ordered Zn₂Sn₀.₅Si₀.₅O₄ (space group I-4, tetragonal); DFT-PBE; computed widest gap near the Fermi level 1.829 eV; computed gap between filled and empty levels 1.829 eV
ordered Mg₀.₂Zn₀.₈Te (space group Cm, monoclinic), neutral V_{Te} center (site 3 of 5), 30-atom supercell; HSE06@PBE; computed widest gap near the Fermi level 1.772 eV; computed gap between filled and empty levels 1.772 eV
ordered Ga₀.₅Al₀.₅N(010) (space group Pmc2₁, orthorhombic), 10.9-Å-thick slab; DFT-PBE; ionization energy 5.8 eV
titanium nitride(110), 10.4-Å-thick slab; PET-OMAD-S (machine-learned potential); surface energy 3.0 J/m2
3C-SiC (space group F-43m), Sb substituting for Si, 1 in 27; PW91 (remark: doubtful: it includes the strain energy of another functional's geometry); substitution energy 4.4 eV
Pb5S4Te (space group C2/m); PET-OMat-S (machine-learned potential); shear modulus (Hill average) 24.99 GPa; Young's modulus (Hill average) 63.36 GPa; Poisson's ratio (Hill average) 0.268; longitudinal speed of sound in a polycrystal 3.245 km/s; transverse speed of sound in a polycrystal 1.827 km/s; elastic Debye temperature 197.8 K
Mg₃Si₂GeN₃P₃ (space group P31m, trigonal); DFT-r2SCAN; hole mass (harmonic mean over directions) 0.404 m_e
cadmium iodide, S_{I} center in a sheet, +1% in-plane biaxial strain, 7.14% S doping; DFT-HSE06 (remark: doubtful); ionization energy 7.0 eV
LiC (space group Immm), Mg substituting for Li, under -1% of biaxial strain in the (001) plane, 1 in 32; DFT-r2SCAN; substitution energy 1.2 eV
Co3Ga (space group P63/mmc), (0001) surface, 8.1 Å film; WC; work function 4.7 eV
LaAu (space group Cmcm); DFT (LDA); density of states within about 0.2 eV of the Fermi level 0.730 states/eV per atom; mean Fermi velocity 4.392 10⁵ m/s
cadmium chloride (space group R-3m, rhombohedral), two-dimensional structure, 3-layer slab; DFT (LDA); cleavage energy 0.2 J/m2